DFT results

Crystal, System, Method, Remark, Harmonic O–H bond-stretching wavenumber [cm^-1], d(O–H) [Å], net Bader charge of H [e]
interstitial H in amorphous InGaZnO4, "charge +1, as a hydroxyl whose O is bonded to Zn at 1.94 Å, In at 2.14 Å, Zn at 2.14 Å, with the next O 1.79 Å from H", r²SCAN, a learned potential made the glass; this method's wavenumbers just missed their lab check, 3304, 0.986, 0.61